Simulation summary

Task: estimate the r2SCAN+rVV10 result for YIn2AlSe6 (space group #15).
Answer: calculated Eg (direct) 1.72 eV

Q: What does HSE06 give for CuMnCrO4 (space group #74)?
A: The calculated Eg (direct) is 0.65 eV.

Q: What does HSE06 give for SbCl2F5 (space group #2)?
A: The calculated Eg (direct) is 3.03 eV, the calculated band gap including spin-orbit coupling is 2.95 eV and the calculated minimum direct band gap with spin-orbit coupling is 3.00 eV.

Task: estimate the HSE06 result for Na3CeNp2Se6 (space group C2/m).
Answer: calculated Eg (direct) 1.84 eV

Q: What does HSE06 give for Li3Mn2FeO6 (space group #12)?
A: The calculated Eg (direct) is 2.01 eV.

Q: What does HSE06 give for Mg2Mn3O8 (space group C2/m)?
A: The calculated Eg (direct) is 3.80 eV.

Q: What does HSE06 give for K2HoPuO6 (space group #225) (remark: 4f levels left out)?
A: The calculated Eg (direct) is 3.18 eV.

Task: estimate the HSE06 result for Sr2Br3Cl (space group #12).
Answer: calculated Eg (direct) 5.76 eV and calculated band gap including spin-orbit coupling 5.68 eV

Task: estimate the GW (G₀W₀@r2SCAN) result for Ag2ZnScF7 (space group #44).
Answer: calculated Eg (direct) 5.51 eV, quasiparticle weight at the valence band maximum 0.80, Z_CBM 0.86, calculated band gap including spin-orbit coupling 5.35 eV and calculated minimum direct band gap with spin-orbit coupling 5.44 eV

Task: estimate the HSE06 result for Cu3NbTe3Se (space group #160).
Answer: calculated Eg (direct) 2.13 eV, calculated band gap including spin-orbit coupling 1.40 eV and calculated minimum direct band gap with spin-orbit coupling 2.11 eV

Q: What does r2SCAN+rVV10 give for Rb3SbSe4 (space group #62)?
A: The calculated Eg (direct) is 1.79 eV and the calculated band gap including spin-orbit coupling is 1.78 eV.

Task: estimate the HSE06 result for NdGdZn2As2O2 (space group #99) (remark: 4f levels left out).
Answer: calculated Eg (direct) 1.72 eV

Q: What does HSE06 give for Cs3Ca2PaSe6 (space group #12)?
A: The calculated Eg (direct) is 3.03 eV, the calculated band gap including spin-orbit coupling is 2.86 eV and the calculated minimum direct band gap with spin-orbit coupling is 2.89 eV.

Q: What does HSE06 give for K2TeF7 (space group C2/c)?
A: The calculated Eg (direct) is 1.70 eV and the calculated band gap including spin-orbit coupling is 1.60 eV.

Task: estimate the HSE06 result for Rb2USb2Se6 (space group C2/m).
Answer: calculated Eg (direct) 2.00 eV

Q: What does HSE06 give for Ca2ScAlS5 (space group Cmc21)?
A: The calculated Eg (direct) is 2.99 eV and the calculated band gap including spin-orbit coupling is 2.85 eV.